DFT results

We ran r²SCAN with spin–orbit coupling on SrLaScO₄ in No. 107 and found that its spin splitting ΔEVB is 32 meV and its spin-splitting energy ΔE (CB) is 0.00 meV.